{"compound": "monoclinic Mn2MoF7", "space_group": "#9", "method": "r²SCAN+U", "total magnetic moment per atom [μB per atom]": 0.00}
{"compound": "monoclinic TiGe3N5", "space_group": "#11", "method": "r2SCAN meta-GGA", "volume [A^3/atom]": 13.0}
{"compound": "C11b niobium disilicide", "system": "(101) facet", "method": "r2SCAN meta-GGA", "specific surface energy [J/m²]": 2.02}
{"compound": "Zn3CrN4", "space_group": "P-43m", "method": "r2SCAN meta-GGA", "crystal density [g/cm³]": 5.62, "atomization energy per atom [eV atom⁻¹]": 3.60}
{"compound": "monoclinic VMo2", "space_group": "#12", "method": "r2SCAN meta-GGA", "bulk elastic modulus [GPa]": 249}
{"compound": "Sr12Co5MnGa6As6O18", "space_group": "C222", "method": "r2SCAN meta-GGA", "total magnetic moment per atom [μB per atom]": 0.00}
{"compound": "monoclinic AuO", "space_group": "#12", "method": "the learned potential PET-MAD, at its own relaxed structure and not DFT's", "MLIP-relaxed volume [A^3/atom]": 16.24, "formation energy from a machine learning potential at its own optimized geometries [eV atom⁻¹]": -0.075, "machine-learned force field energy above the hull of competing phases at MLFF-optimised geometries [meV/atom]": 48}
{"compound": "TlOsO3", "space_group": "P63/mmc", "method": "r2SCAN meta-GGA", "total magnetic moment per atom [μB per atom]": 0.00}
{"compound": "Mn4Fe3Sb3", "space_group": "I4/mmm", "method": "r²SCAN+rVV10", "calculated band gap Eg [eV]": 0.00}
{"compound": "K2TlGaO4", "space_group": "I-4", "system": "(110) surface", "method": "r2SCAN meta-GGA", "specific surface energy [J/m²]": 0.81}
{"compound": "monoclinic Bi2ZnFeTe5", "space_group": "#12", "method": "r²SCAN+rVV10", "maximum magnetic moment on an individual atom [μ_B]": 3.24, "Js [T]": 0.00, "spin polarization ratio at the Fermi energy (absolute value) [%]": 0.00, "lowest energy among non-FM spin configurations, referenced to FM [meV per magnetic atom]": -143}
{"compound": "tetragonal ZrSi3", "space_group": "#123", "method": "r2SCAN meta-GGA", "crystal density [g/cm³]": 4.53, "energy relative to the most stable decomposition products [meV/atom]": 331, "atomization energy per atom [eV atom⁻¹]": 5.09, "DOS at the Fermi level [per eV per atom]": 0.42}
{"compound": "Sn2VO5", "space_group": "Pc", "method": "r²SCAN+U+rVV10", "crystal density [g/cm³]": 6.23, "energy relative to the most stable decomposition products [meV/atom]": 16}
{"compound": "tetragonal ScCoPdIn", "space_group": "#129", "system": "(112) facet", "method": "r²SCAN+rVV10", "specific surface energy [J/m²]": 1.76}
{"compound": "monoclinic BiSbS", "space_group": "#12", "method": "r2SCAN meta-GGA", "volume [A^3/atom]": 29.3}
{"compound": "cubic LiMnCoSb", "space_group": "#216", "method": "r2SCAN meta-GGA", "crystal density [g/cm³]": 7.34, "atomization energy per atom [eV atom⁻¹]": 3.22, "DOS at the Fermi level [per eV per atom]": 0.261}
{"compound": "orthorhombic Mn2RuSn", "space_group": "#59", "method": "r2SCAN meta-GGA", "volume [A^3/atom]": 15.7}
{"compound": "monoclinic AlWO4", "space_group": "#11", "method": "r²SCAN+U", "bulk elastic modulus [GPa]": 129}
{"compound": "La4Ti5TcO18", "space_group": "P-3", "method": "HSE06 hybrid DFT", "crystal density [g/cm³]": 5.63, "energy relative to the most stable decomposition products [meV/atom]": 50}
{"compound": "monoclinic Fe2Al2Si3", "space_group": "#7", "method": "r2SCAN meta-GGA", "volume [A^3/atom]": 13.3}
{"compound": "tetragonal ScSbN", "space_group": "#139", "method": "r²SCAN+rVV10", "volume [A^3/atom]": 18.7}
{"compound": "tetragonal CuAu5Se3", "space_group": "#129", "method": "r²SCAN+rVV10", "formation enthalpy [eV atom⁻¹]": 0.05}
{"compound": "tetragonal BaRh2Si2", "space_group": "#139", "method": "r2SCAN meta-GGA", "total magnetic moment per atom [μB per atom]": 0.00}
{"compound": "BiNi3O6", "space_group": "P-31c", "method": "r²SCAN+U+rVV10", "volume [A^3/atom]": 10.7}
{"compound": "tetragonal Ti4CoIr", "space_group": "#131", "method": "r2SCAN meta-GGA", "total magnetic moment per atom [μB per atom]": 0.01}
{"compound": "TbInSb2", "space_group": "P3m1", "method": "r²SCAN+rVV10", "energy relative to the most stable decomposition products [meV/atom]": 30, "DOS at the Fermi level [per eV per atom]": 0.07}
{"compound": "Be8BC2N", "space_group": "P4/mmm", "method": "r2SCAN meta-GGA", "crystal density [g/cm³]": 2.42, "energy relative to the most stable decomposition products [meV/atom]": 111, "atomization energy per atom [eV atom⁻¹]": 5.02}
{"compound": "MnRhO2(SeO3)", "space_group": "P1", "method": "r²SCAN+U+rVV10", "remark": "the magnetic order is undecided", "total magnetic moment per atom [μB per atom]": 0.09}
{"compound": "orthorhombic BaTi2O4", "space_group": "#38", "method": "r²SCAN+U", "formation enthalpy [eV atom⁻¹]": -3.16}
{"compound": "tetragonal ZnNiZrO5", "space_group": "#129", "method": "r²SCAN+U", "formation enthalpy [eV atom⁻¹]": -1.80}
{"compound": "beta-nickel monoaluminide", "system": "(211) facet, without spin polarization", "method": "r2SCAN meta-GGA", "specific surface energy [J/m²]": 2.07}
{"compound": "In4C4PH12ClF12", "space_group": "F-43m", "method": "r2SCAN meta-GGA", "modulus of rigidity [GPa]": 21, "E [GPa]": 57}